DFT results

Within r²SCAN, SmYGe2 [P21/m] is found to have a mean energy for a set of vacant lattice sites of 1.91 eV.

Within r²SCAN, Sc5Zr7Ni8Cu4Sn12 [Pm] is found to have a mean energy for a set of vacant lattice sites of 2.33 eV.

Within r²SCAN, zirconium digermanide [Cmcm] is found to have a mean energy for a set of vacant lattice sites of 0.99 eV.

Within r²SCAN, FeCoSn2 [P2/m] is found to have a mean energy for a set of vacant lattice sites of 1.09 eV.

Mn4Fe3Ga2 [P-1] was studied in r²SCAN, where its mean energy for a set of vacant lattice sites equals 1.42 eV.

Within GGA-PBEsol, MnP-type NiSi [Pnma] is found to have a mean energy for a set of vacant lattice sites of 1.50 eV.

Ca5AlSiSb [Ima2] was studied in r²SCAN, where its mean energy for a set of vacant lattice sites equals 1.14 eV.

Zr2MoAl3 [Cmcm] was studied in r²SCAN, where its mean energy for a set of vacant lattice sites equals 2.43 eV.

Within r²SCAN, Ru2VGa [Fm-3m] is found to have a mean energy for a set of vacant lattice sites of 2.32 eV.

Within r²SCAN, Ti4Fe6CoAl [P-3m1] is found to have a mean energy for a set of vacant lattice sites of 2.28 eV.

Within r²SCAN, Mn3FeCo4 [P4/mmm] is found to have a mean energy for a set of vacant lattice sites of 2.28 eV.

Within r²SCAN, Co2Sn3 [C2/c] is found to have a mean energy for a set of vacant lattice sites of 1.33 eV.